First-principles data

The Gd_Ga defect in ordered Ga0.5Al0.5Sb (P-4m2, #115) (ordered alloy, at the chemical-potential limit that minimizes the defect formation energy, μ_Gd = -2.44 eV and μ_Ga = -0.03 eV referenced to the elements) was studied in r2SCAN+rVV10 with HSE06 band edges (remark: the defect may not keep this charge in a larger cell; the guest's 4f shell is frozen; not checked against measurements), where its defect formation energy of the +1 charge state for EF at the valence band edge equals 2.61 eV. Within r2SCAN+rVV10, one HF molecule in amorphous SiO2 structure of typical density obtained via bond-switching moves (static, min.-energy site, 1 cell, d(center–nearest atom) = 2.49 Å in pristine glass, min. contact d(H···O) = 1.62 Å) (remark: the glass is a bond-switching model) is found to have a q_Bader(molecule) of -0.05 e, a length of the intramolecular bond (r_intra) of 0.957 Å, a greatest distance moved by any atom of the glass of 0.12 Å and a deformation energy of the glass of 0.07 eV. HCl/PtSi(011) (b < a < c setting, Si-terminated) with 7.6 Pt/nm² preadsorbed (supercell area of 1.58 nm²) was studied in optB88-vdW//rev-vdW-DF2 (remark: the same calculation in rev-vdW-DF2 missed its lab check on clean surfaces; an adsorbed state may be short-lived; the layer has a lower arrangement that the search missed), where its adsorption energy E_ads (negative = bound) equals -0.39 eV. Within r2SCAN+rVV10//rev-vdW-DF2, the reaction ScSi(s) + SiH3N(CH3)2(g) → ScN(s) + 2 SiC(s) + 9/2 H2(g) (remark: not checked against measurements) is found to have an electronic contribution to the reaction energy of -2.72 eV, a ΔG_rxn (200 °C, each gas at 1 bar) of -5.01 eV, a ΔG_rxn (300 °C, each gas at 1 bar) of -5.34 eV and a ΔG_rxn (400 °C, each gas at 1 bar) of -5.68 eV. Within r2SCAN + T-matrix and Boltzmann transport, the Ru_Zn defect in B4 ZnO (q = +2, w/o free-carrier scattering, directional avg.) (remark: this method missed its lab check on dopants that give free carriers; the defect's scattering is probably a little low) is found to have a κL at 300 K with 1 × 10¹⁷ defects/cm³ of 48.0 W/mK, a lattice thermal conductivity (LTC) with 1 × 10^18 defects/cm^3 at T = 300 K of 47.0 W/mK, a lattice heat conductivity for 1 × 10¹⁹ defects per cubic centimeter at 300 K of 42.3 W/mK, a kph (300 K, defect conc. 1e20 cm⁻³) of 27.1 W/mK and a lattice thermal conductivity at 300 K for a defect concentration of 1 × 10²¹ cm⁻³ of 9.86 W/mK. A nearest-neighbor Fe_Ga–V_Ga pair in wurtzite GaN (P6_3mc, #186) (N↑ − N↓ equivalent to 3 μB at q = +1 and 2 μB at q = 0) was studied in DFT-r2SCAN (remark: the spin is unsure; may be a broken-symmetry spin state; this method missed its lab check), where its (+1/0) charge transition level above the VBM equals 0.17 eV and its (+1/0) charge transition level below the CBM equals 2.19 eV. Within HSE06 (relaxed in HSE06) + transition-state theory with r2SCAN prefactors, an interstitial O2 molecule in amorphous In-Ga-Zn oxide (In:Ga:Zn = 1:4:1) (mean over sites beside voids) (remark: a learned potential made the glass; not checked against measurements; it may sooner change its charge at most sites; a lower hop is often missed; one hop doesn't show how mobile it is) is found to have a log₁₀(k/s⁻¹) of the lowest-barrier O2 migration hop at 100 °C, q = 0 of -18.2, a log₁₀(k/s⁻¹) of the lowest-barrier O2 migration hop at 250 °C, q = 0 of -9.4 and a log₁₀(k/s⁻¹) of the lowest-barrier O2 migration hop at 400 °C, q = 0 of -4.6. Within HSE06 on r2SCAN geometries, an O atom (bonded to 3 Ga; 2.90 Å from the defect) at an O vacancy (charge 0; the missing O was bonded to 1 In and 2 Ga; nearest metals Ga at 1.8 Å, In at 1.8 Å, Ga at 2.8 Å, Ga at 3.3 Å and Zn at 3.3 Å) in amorphous In-Ga-Zn oxide (In:Ga:Zn = 1:3:2) (remark: such values missed their lab check; a learned potential made the glass) is found to have a ¹⁷O quadrupolar coupling constant C_Q of 5.32 MHz. Within PBEsol on HSE06 geometries, a nearest-neighbor W_Hf–Y_Hf pair in ordered Hf0.5Zr0.5O2 (Pc, #7) (polar orthorhombic phase, Hf and Zr in alternate (001) planes, charge -1, spin 1, about C1 symmetry, nucleus: Hf with 7 O at 2.05 to 2.25 Å, 3.53 Å from the atom with the most spin) is found to have an integrated spin magnetization in the atom's Voronoi volume of 0.004 electrons. Within RPBE//r2SCAN+rVV10, the reaction Pd* + 2 Cl* + HNMe2(g) → Pd vacancy + PdCl(NMe2)(g) + HCl(g) at a top Pd atom (originally bonded to 4 Cl) on (110) facet of α-PdCl2 (1.55 nm² supercell) (remark: r2SCAN+rVV10 missed its lab check on which materials etch; another spin state is close in energy) is found to have an overall reaction energy, normalized per atom removed of 2.52 eV. Within ωB97M-V/SMD//B3LYP-D4, the aqueous cleavage of the B-O bond of B(OH)2-OSi(OH)3 (a cluster model of borosilicate glass) by H3PO4 (no further explicit waters, etchant at 1 mol/L, associative path) (remark: this method missed its lab check) is found to have a ΔGRC relative to isolated reactants (T = 25 °C) of 6.3 kJ mol⁻¹, a G(TS1) − G(separated reactants) for B–O bond formation with H transfer at 25 °C of 52.2 kJ mol⁻¹, a Gibbs free energy change for forming the intermediate adduct from the separated reactants at 25 °C of 48.9 kJ mol⁻¹, a ΔG_TS2 relative to the free reactants (B-O breaking, T = 25 °C) of 51.7 kJ mol⁻¹ and a relative Gibbs energy of the post-reaction complex (25 °C, separated reactants as zero) of 19.9 kJ mol⁻¹. Iridium diffusion via vacancies in ZrN (Fm-3m, #225) (substitutional on the N site, paired with V_N) was studied in RPBE on r2SCAN geometries (remark: not checked against measurements), where its solute–vacancy binding energy (positive = attractive) equals 0.02 eV. Within r2SCAN+rVV10 on r2SCAN geometries, one impact of a neutral 5 eV Cl atom on Si(100)-(2×1), with one Cl on each dimer atom (incident along the normal, on a line that passes 1.91 Å from Si 1.2 Å below the top and 0.14 Å from Si 2.5 Å below the top, slab at 0 K, at the moment of the greatest force on the projectile) (remark: not checked against measurements; one trajectory, not a mean) is found to have a relative potential energy (reference: substrate at rest, projectile far from the surface) of 2.16 eV. Within optB86b-vdW on r2SCAN geometries, Nb solute in ZrB2 (P6/mmm, #191) (chemical potentials bounded by the elemental phases or spontaneous vacancy formation, competing compounds not considered) (remark: the same calculation in r2SCAN missed its lab check; may not be converged with the cell's size; this route is in doubt) is found to have a Zr-rich equilibrium activation enthalpy of diffusion via V_Zr, with its most stable site as the zero of energy of 11.71 eV and an activation energy for Zr-vacancy-mediated diffusion at equilibrium under B-rich conditions, referenced to the most stable site of 8.55 eV. crystalline InGaZnO4 (R3m) containing 4.9×10²⁰ cm⁻³ of substitutional Ta on 4% of the Ga positions (gallium and zinc occupying different crystal layers, neutral dopant superlattice, r2SCAN cell parameters of the undoped host, SOC excluded) was studied in DFT-r2SCAN (remark: the same calculation in HSE06 missed its lab check), where its computed energy gap change of the dopant-free host with an equal number of excess electrons in a homogeneous neutralizing background equals -0.002 eV, its blue shift of the absorption edge of the undoped host at the same electron concentration in jellium equals 1.145 eV, its optical mass m_opt with the donors replaced by host atoms and jellium at the same free-electron count equals 0.413 m_e and its unscreened plasma frequency of the undoped host with the same number of electrons in a jellium background equals 1.81 eV. Within LAK with a full core hole on r2SCAN geometries, an O atom (neighbours Ga at 1.83 Å (which has 4 O), Zn at 1.94 Å (4 O), In at 2.35 Å (6 O), In at 2.50 Å (6 O); 2.53 Å from the defect) at an O vacancy (charge +2; the missing O was bonded to 2 In and 1 Ga; nearest metals Ga at 2.3 Å, In at 2.5 Å, In at 2.6 Å, Zn at 2.9 Å and In at 3.1 Å) in amorphous In-Ga-Zn oxide (In:Ga:Zn = 3:2:1) (1 eV broadening, energy scale calibrated to ZnO's measured peak) (remark: such values missed their lab check; a learned potential made the glass) is found to have a X-ray absorption onset E_onset at the O K edge (0.25 Mb criterion) of 531.88 eV, a centroid energy of the O K-edge absorption spectrum between 528 and 548 eV of 538.33 eV, a 1st peak energy in O K-XANES (of 2 peaks) of 534.0 eV and a photon energy of O K-edge absorption peak 2 of 2 of 546.2 eV. CH2_ads on iridium (100) was studied in RPBE//rev-vdW-DF2 (remark: the same calculation in rev-vdW-DF2 missed its lab check), where its ΔE_form (ref. CH4(g) and H2(g)) equals 0.78 eV. The Pd_Ta defect in Ta (Im-3m, #229) was studied in DFT-r2SCAN, where its Bader charge on Pd equals -1.33 e, its μ(Pd) equals 0 μ_B, its defect relaxation volume equals -4.2 Å3 and its nearest Pd–Ta separation equals 2.87 Å. Within DFT-r2SCAN, Si_Zr in a-Ru50Zr50 (site average) (remark: not checked against measurements; a learned potential made the glass; only 1 site gave a value; sites were chosen for an easy hop of the host's atom) is found to have a defect-pair binding energy with a neighbouring V_Zr (positive: attractive, negative: repulsive) of -0.03 eV and a migration barrier into a neighboring Zr vacancy of 0.23 eV. a free-standing HfO2 slab (parent phase: monoclinic P21/c, orientation: (010), cation layers: 5) (zero adsorbate coverage) was studied in HSE06 on r2SCAN+rVV10 geometries (remark: not checked against measurements; the k-mesh can miss a band edge), where its electron affinity E_vac − EC (bulk EC, avg. of both faces) equals 3.33 eV. a single Sr interstitial in amorphous sp² BN (q = +2, mean over supercells) was studied in DFT-r2SCAN (remark: not checked against measurements; the glass is a bond-switching model; the glass settles at the lowest site, which raises the barrier), where its activation barrier for moving 10 Å from the ground-state site equals 2.96 eV. Within LAK on r2SCAN geometries, an O atom (bonded to 2 Ga and 1 Zn; to 2 Ga and 2 Zn without the defect; 3.04 Å from the defect) at an O vacancy (charge +2; the missing O was bonded to 2 Ga and 1 Zn; nearest metals Zn at 2.5 Å, Ga at 2.9 Å, Ga at 2.9 Å, Zn at 2.9 Å and Ga at 3.1 Å) in amorphous Ga-Zn-O with Ga:Zn = 1:1 (remark: such values missed their lab check; a learned potential made the glass; includes a lasting rearrangement of the glass) is found to have a ¹⁷O quadrupolar coupling constant C_Q of 5.04 MHz. An ordered monolayer of the thiol C6H5F9S (R-SH → RS* + ½ H2, R = 1H,1H,2H,2H-perfluorohexyl) on pristine (111) facet of Au (coverage 2.75 molecules nm⁻², 1 per surface cell) was studied in rev-vdW-DF2 (remark: this kind of calculation missed its lab check; without the metal adatoms that real thiolates bind; without the herringbone reconstruction), where its coating thickness t (highest atom of the surface before coating to highest atom of the monolayer, H ignored) equals 7.8 Å. gaseous Hf(NMe2)3(SMe) (name: tris(dimethylamido)(methanethiolato)hafnium) was studied in ωB97M-V without VV10//ωB97X-D3(BJ) (remark: not checked against measurements), where its mean static electronic polarisability equals 27.1 Å3.